Computed values

Formula, Symmetry, System, Functional, Remark, Result
β-Si3N4(0001) with 6.0 NH2 and 6.0 NH per nm², -, "band of the symmetric Hf-N stretch of NH2 bonded to Hf (one mode per cell) at the reacting site after the step N-Hf(NH2)(NEtMe)2* + NH3 → N-Hf(NH2)2(NEtMe)* + HNEtMe (earlier: Hf(NEtMe)4 binds at N-H and loses NEtMe as HNEtMe, then NH3 replaces the grafted group's NEtMe with NH2, releasing HNEtMe), 1.5 nm² cell", rev-vdW-DF2, "such values missed their lab check in r2SCAN+rVV10; the product may have lower forms; less sure, as it couples to atoms that were held", harmonic wavenumber 579 cm-1
"fluorinated monoclinic HfO2(-111), with 18.3 F per nm², after adding 3.1 HF per nm²", -, "one impact of a neutral 25 eV Ar atom, 0° incidence (along the normal), aimed 0.1 Å from the top Hf atom, passing an F 1.7 Å above the top at 0.82 Å and an Hf at the top at 0.10 Å, slab temperature 0 K", r2SCAN molecular dynamics, "the total energy wasn't well conserved; one trajectory, not a mean", greatest recoil energy of any of the slab's O atoms 0.66 eV; greatest recoil energy of any of the slab's Hf atoms 2.22 eV; greatest recoil energy of any of the slab's F atoms 13.02 eV; greatest recoil energy of any of the slab's H atoms 2.18 eV
gaseous WI3, -, name: tungsten triiodide, binary-encounter-Bethe (BEB) theory on G0W0 levels//ωB97X-D3(BJ), not checked against measurements, peak total electron-impact ionization cross section 22.5 Å²; electron energy at the peak of the ionization cross section 54 eV
TiSi, Pnma, "dissolved Be, rich limits set by the pure elements or spontaneous vacancies, ignoring other compounds", RPBE on r2SCAN geometries, not checked against measurements, "equilibrium activation energy of diffusion as an interstitial, from its most stable site (Ti-rich) 4.75 eV; equilibrium activation energy of diffusion as an interstitial, from its most stable site (Si-rich) 3.27 eV"
unmodified rhenium (0001), -, "ordered monolayer of the amine C8H19N (R-NH2 → RNH2*, R = octyl), packing density 5.08 molecules/nm², 1 per supercell", rev-vdW-DF2, this kind of calculation missed its lab check, "monolayer thickness (from the uncoated surface's top atom to the molecules', not counting H) 11.3 Å"
"HfO₂:Be (Pca2₁, 3.12% cation-site substitution, 1.56% of O sites vacant for charge balance)", -, "film orientation (001), biaxial strain -2%, one Hf₃₁BeO₆₃ SQS, switching path: uniform, via tetragonal", HSE06 on r2SCAN+rVV10 geometries, the tetragonal structure is distorted, computed band gap (at the transition state) 5.99 eV
WCl₅* on bixbyite Y₂O₃(111) fluorinated with 3.1 bridging F per nm², -, associative (non-dissociative) adsorption at 0.52 nm⁻², r2SCAN+rVV10, not checked against measurements, adsorption energy (negative if bound) -3.50 eV
single interstitial Na atom in a-HfSiO₄, -, "charge state +1, EF at midgap, averaged over the lowest-energy site of each cell", r²SCAN, not checked against measurements; a learned potential made the glass; the glass settled further in some cells, solution energy (against bulk Na) -2.72 eV; solution energy (against a free Na atom) -3.80 eV
clean Al(100) surface after addition of 0.8 F/nm², -, "recoil ejection of Al from the surface, kick along the outward normal to Al, 8 Al-Al and 1 Al-F bonds to the surface, 1.16 Å below the highest atom, 1.27 nm² cell at 0 K, one trajectory at 4.996 eV recoil", r2SCAN molecular dynamics, -, gain in potential energy (at 9 fs) 0.60 eV; gain in potential energy (at 19.08 fs) 0.75 eV; gain in potential energy (at 29.83 fs) 1.24 eV; gain in potential energy (at 41.45 fs) 1.81 eV; gain in potential energy (at 51.93 fs) 2.16 eV; gain in potential energy (at 65.77 fs) 2.77 eV
clean (001) face of TiSi₂ in the C54 structure, -, "surface Ti atom (bonded to 8 Si, and to Cl of the adsorbate; 0.1 Å above the adsorbate-free surface's top heavy atom; one of 3 alike) beside reacted WCl6 (split into Cl3W (on Si and Ti) and 3 × Cl (on Ti)), θ = 0.64 nm⁻²", RPBE ΔSCF on r2SCAN+rVV10 geometries, "its lab check passed, but had no case like this; the thin slab distorts; the surface is metastable, as it has a lower form; its calibration, in a metal, may not carry over; other products may be lower", "core-level Ti 2p3/2 binding energy (from the Fermi level, calibrated to one measured line) 454.22 eV"
titanium trialuminide, No. 139, "D0₂₂, uniaxial tension along [001], other stresses relaxed", r²SCAN, -, distance between the Ti-Al neighbours that the load stretches most (at 12.5% tensile strain) 3.060 Å; distance between the Ti-Al neighbours that the load stretches most (at 15% tensile strain) 3.101 Å; distance between the Ti-Al neighbours that the load stretches most (at 17.5% tensile strain) 3.143 Å; distance between the Ti-Al neighbours that the load stretches most (at 20% tensile strain) 3.185 Å
clean Cu(110) surface after addition of 1.4 Br/nm², -, "recoil ejection of Br from the surface, Br knocked outward at 0° to the surface normal, no atom higher, 2 Br-Cu bonds to the substrate, 0.72 nm² supercell at 0 K", RPBE on r2SCAN geometries, the same calculation in r2SCAN missed its lab check on differences between elements' cohesive energies, frozen-atom removal energy (to take neutral Br far away with every atom frozen) 2.84 eV
amorphous-phase La₂Si₂O₇, -, one Ne atom, r2SCAN+rVV10, "not checked against measurements; a learned potential made the glass; in some cells the energy may include a settling of the glass, or the top is approximate, as no saddle converged, or the gas only turns or shifts at the saddle", "barrier to permeation (highest point of the easiest path through the glass, relative to the free gas, median over 5 cells) 1.37 eV; barrier to permeation with zero-point energy (highest point of the easiest path through the glass, relative to the free gas, median over 5 cells) 1.40 eV"
monoclinic polymorph of ZrO₂ (space group P21/c), -, "epitaxially strained to the (011) plane of the polar phase at +1% biaxial strain, in its own lowest-energy orientation", GGA-PBEsol, not checked against measurements, energy relative to the polar Pca21 film 58.3 meV per formula unit
AlI₃* → AlI₂* + I* on Al/Ir-terminated IrAl(110) with 2.9 preadsorbed CH₂CHCH₂ per nm², -, slab cell with a surface area of 1.02 nm², harmonic transition-state theory on r2SCAN+rVV10//rev-vdW-DF2, "the same calculation in rev-vdW-DF2 missed its lab check on clean surfaces' barriers; the saddle has no imaginary mode on a rigid slab; may be too fast, as any rise to the separated fragments isn't counted", "log10 of the forward rate constant in s⁻¹ (200 °C) 10.2; log10 of the forward rate constant in s⁻¹ (300 °C) 10.6; log10 of the forward rate constant in s⁻¹ (400 °C) 11.0; log10 of the reaction probability per collision from the gas (300 °C, if the layer doesn't block it) 0.0"
wurtzite AlN with 12.5% Mg and 12.5% Ge on the cation sublattice, -, "zero external stress, single Al₃₆Mg₆Ge₆N₄₈ SQS cell, lowest-lying free (unconstrained) switching path found, 48-f.u. cell", HSE06 on r2SCAN+rVV10 geometries, -, computed band gap (at the transition state) 3.67 eV